Compound, Symmetry, Theory, Result
ThCoSn, "P-62m, hexagonal", r2SCAN meta-GGA, K0 117 GPa
K2AgVS4, "Fddd, orthorhombic", HSE06 hybrid DFT, computed bandgap 2.3 eV
SrCoRhSi2, I-4m2, r2SCAN meta-GGA, modulus of rigidity 67 GPa; Young modulus 160 GPa
CsRbTe, "F-43m, cubic", DFT (PBE), volume per atom 57 Å3/atom
NaCrN2, "R-3m, rhombohedral", r2SCAN meta-GGA, ρ_calc 4.32 g/cm^3; energy relative to competing phases 268 meV atom⁻¹; atomization energy per atom 3.83 eV/atom
La2PdPtBi2, "P3m1, trigonal", HSE06 hybrid DFT, formation energy per atom -1.2 eV/atom
OsPS, "P21/c, monoclinic", r2SCAN meta-GGA, magnetic moment per atom 0.0 μ_B/atom
LaY3S6, P21/m, HSE06 hybrid DFT, computed bandgap 1.9 eV